Simulation summary

Within PBEsol on HSE06 geometries, Al on Ga's site next to Ca on Ga's site in wurtzite GaN [P63mc] (charge +1, spin 1, about C1 symmetry, nucleus: Ga with 4 N at 1.93 to 1.96 Å, 1.96 Å from the atom with the most spin) (remark: the isotropic part lacks core polarization) is found to have an isotropic ⁶⁹Ga hyperfine coupling a of -28.5 MHz and an axial ⁶⁹Ga hyperfine coupling b (A∥ = a + 2b) of 1.11 MHz. Substitutional As on the In site at the In-core 90° Shockley partial in InP [F4̄3m, no. 216] (Burgers vector 1/6⟨112⟩, line along ⟨110⟩, glide plane (111), core structure: glide set, with the double-period reconstruction, one defect per 16.7 Å of line) was studied in r2SCAN meta-GGA (remark: not checked against measurements), where its transition level above the bulk valence band (+2/+1, in the bulk) equals 0.32 eV and its transition level above the bulk valence band (+1/0, in the bulk) equals 0.64 eV. W incorporated on the Hf sublattice (W_Hf) in polar orthorhombic HfO₂ [Pca2₁, no. 29] (charge -2, spin 1, about C1 symmetry, nucleus: O with 3 Hf at 2.12 to 2.24 Å and 1 W at 2.20 Å, 2.2 Å from the atom with the most spin) was studied in HSE06 hybrid DFT (remark: this charge is never the stable one; the electron may be partly the host's own), where its net p spin on the atom (in its PAW sphere) equals 0.020 electrons. Within r2SCAN meta-GGA, B at the Σ19 (116)[11̄0] symmetric tilt grain boundary in bcc W (solute concentration at the boundary of 1 atom/0.62 nm²) (remark: not checked against measurements) is found to have a free-surface segregation energy from an interstitial site in bulk W (negative if bound) (solute at its most stable site on either fracture surface) of -3.98 eV. Within B3LYP-D4/C-PCM with 12 explicit outer waters, the aqueous [Y(NO₃)(OH)(H₂O)₅]⁺ ion (dodecahedral, singlet, ligand bound by 2 O; ligand, in any protonation state: nitrate) is found to have a mean bond length from Y to the ligand's O of 2.563 Å, a mean bond length from Y to hydroxide of 2.235 Å, a mean bond length from Y to water of 2.402 Å, a number of hydrogen bonds donated to the outer waters of 9 and a number of hydrogen bonds accepted from the outer waters of 5. Within GGA-PBEsol, the band of the bend of SiH bonded to three Si (4 modes per cell) at the reacting site after the step SiH3Cl(g) → SiH3* + Cl* (at two bonded surface atoms (bare Si and bare Si)) on otherwise hydrogen-terminated Si(110) surface (A_cell = 1.3 nm²) (remark: not checked against measurements; the product may have lower forms) is found to have an infrared intensity (per cell, field normal to the surface) of 1.6 km/mol. Si on Sb's site next to a vacancy of Sb in zinc-blende GaSb [F-43m] (charge 0, C1 symmetry, local vibrational mode: the highest of 3) was studied in r2SCAN meta-GGA, where its share of the mode's kinetic energy (on the defect's Si) equals 0.80, its share of the mode's kinetic energy (on a Ga 2.39 Å from the defect's Si) equals 0.13, its share of the mode's kinetic energy (on a Ga 2.43 Å from the defect's Si, the higher in share of 2 such) equals 0.04, its share of the mode's kinetic energy (on a Ga 2.43 Å from the defect's Si, the lower in share of 2 such) equals 0.02 and its angle of the motion from a ⟨100⟩ direction (for the defect's Si) equals 14 degrees. Within GGA-PBEsol, planar-constrained hexagonal h-GaN with 4.17% of the cations replaced by Mg and 2.08% by Ta (zero external stress, random alloy modelled by one Ga₄₅Mg₂TaN₄₈ SQS) (remark: not checked against measurements) is found to have a lattice constant a of 3.323 Å and a lattice constant c of 4.703 Å.